Q: What does DFT (r2SCAN) give for Pd₅Ag₂Si₃ (Pnma, orthorhombic)?
A: The density is 9.15 g/cm3, the decomposition energy ΔEd (compound minus competing phases) is 75 meV atom⁻¹, the atomization energy per atom is 4.46 eV/atom and the Fermi-level density of states is 0.29 per eV per atom.